DFT results

According to RPBE//PBE0-D3(BJ), the gas-phase reaction Hf(CH3)2Cp2 → Hf(cyclo[CCHCHCHCH])(CH3)Cp + CH4 (remark: not checked against measurements) has a ΔrH(298 K) of 168.6 kJ mol⁻¹. At the HSE06-D3(BJ)//r2SCAN+rVV10 level, the reaction OH* + Hhfac → hfac* + H2O (Hhfac = hexafluoroacetylacetone (enol)) on amorphous Al2O3 with 7.2 OH/nm² (simulation cell cross-section 1.11 nm²) (remark: not checked against measurements; one patch of a glass that a learned potential made; the slab has a lower form) shows a ΔE_rxn (separated reactants → adsorbed products) of -1.32 eV, a ΔE, separated reactants → separated products of -0.06 eV and a byproduct desorption energy, E_des of 1.26 eV. At the DD-r2SCAN level, a W_Hf center in ordered Hf0.5Zr0.5O2 in Pc (spin magnetic moments of 1 and 0 μB in charge states -5 and -6, respectively) (remark: one charge is never the lowest (negative U); the same atoms are lower as another defect; a lower electronic state was found; an unsure charge correction; such barriers missed their lab check, and real ones can be far lower) shows a classical activation energy for electron capture at charge -5, from the CC diagram of 0.23 eV and a Marcus-theory energy barrier to electron capture, initial charge -5 of 0.13 eV. According to transition-state theory on HSE06-D3(BJ)//r2SCAN+rVV10, the reaction C5H13O2Si* + H* → C3H8 + C2H6O2Si* at a full inhibitor layer of trimethoxy(propyl)silane (bound by Si(nPr)(OMe)3 + H* → SiC5H13O2* + CH4O; 2.5 per nm²) on amorphous HfO2 with 6.7 OH per nm² (1.19 nm² cell) (remark: r2SCAN+rVV10 missed its lab check on layers' densities and losses; one patch of a glass that a learned potential made; with estimated vibrations) has a log10 of the forward rate constant in s⁻¹ at 250 °C of -7.9. According to RPBE, a 5-atom Al cluster on Cu(111) (unreacted with the surface) (remark: the same calculation in r2SCAN+rVV10 missed its lab check; a larger cell may hold a lower, longer shape) has an energy of the heaped or upright form less the flat-lying form of 0.50 eV. At the HSE06 level, interstitial O atom in the vicinity of the a-HfO2/a-InGaZn4O7 interface (at a depth of 4.3 Å in amorphous HfO2 from interface 1, bonded to 2 Hf + 1 O for q = +2 and to 3 Hf for q = -2) (remark: one site in one model; the glass itself may hold the carrier; not converged with the cell's size; this method missed its lab check) shows a (+2/+1) charge transition level above the a-InGaZn4O7 VBM of 0.75 eV, an Ec − E(+2/+1), amorphous InGaZn4O7 of 1.72 eV, a (+2/+1) charge transition level above the a-HfO2 VBM of 0.58 eV, an Ec − E(+2/+1), amorphous HfO2 of 4.97 eV, a (0/-2) charge transition level above the a-InGaZn4O7 VBM of 2.03 eV and an Ec − E(0/-2), amorphous InGaZn4O7 of 0.45 eV. According to ωB97M-V/SMD//B3LYP-D4, the aqueous cleavage of the Si-Cl bond of Si(OSiH3)3-Cl (a cluster model of SiO2 with leftover Cl) by water (in neat water with 3 additional explicit waters, direct route without adduct formation) (remark: this method missed its lab check) has a gas-phase electronic component of the free-energy barrier at 25 °C of -10.0 kJ mol⁻¹, a continuum solvation component of the Gibbs free energy barrier at 25 °C of 0.5 kJ mol⁻¹, a zero-point component ΔE_ZPE of the Gibbs activation energy at 25 °C of 5.8 kJ mol⁻¹, a ΔH_therm contribution to ΔG‡(25 °C) of 0.9 kJ mol⁻¹ and an entropic contribution (−TΔS‡) to the Gibbs free energy of activation at 25 °C of 49.1 kJ mol⁻¹. According to r2SCAN with HSE06 band edges, an O_Se center in zincblende zinc selenide has a stable dopant charge state q (the only one) of 0.00 e. At the r2SCAN+rVV10 level, wurtzite AlN with Mg on 16.7% of the cation sites and Si on 16.7% of the cation sites ((0001) film at -1% biaxial strain, one quasi-random Al32Mg8Si8N48 cell) (remark: not checked against measurements) shows a lattice constant a of 3.085 Å and a unit-cell edge c of 5.012 Å. According to r2SCAN+rVV10, the reaction Si-N + H2O → Si-OH + H-N of one molecule with one Si-N bond in hydrogenated amorphous silicon carbonitride (SiCN:H) with 39% H (modelled as Si36N22C28H54) (at one 1.77 Å bond picked for a low transition state, with the attacked Si bonded to 2 N and 2 C, and the leaving N to 1 H and 2 Si at angles of 116° and 118° to the bond) (remark: this method missed its lab check on reaction energies; the glass is a bond-switching model) has a Gibbs free energy of reaction at 25 °C with each gas at 1 bar of -0.46 eV, a Gibbs free energy of reaction at 400 °C with each gas at 1 bar of 0.16 eV and a Gibbs free energy of reaction at 900 °C with each gas at 1 bar of 0.95 eV. According to PBE0-D3(BJ)//ωB97X-D3(BJ), the gas-phase dissociative electron attachment e⁻ + iPr-amd → (CH3)2CHNC(CH3)NC(CH3)2⁻ + H (parent molecule: the neutral radical of the N,N'-diisopropylacetamidinato ligand) (remark: not checked against measurements) has a thermochemical threshold Eth(0 K) of 1.56 eV. According to r2SCAN-D4//ωB97X-D3(BJ), electron-attachment-induced dissociation of gaseous LaCl into La⁻ and a neutral chlorine atom (remark: not checked against measurements; a ground state's spin is unsure; an atom's spin-orbit lowering may be too small) has a thermochemical threshold Eth(0 K) of 4.70 eV.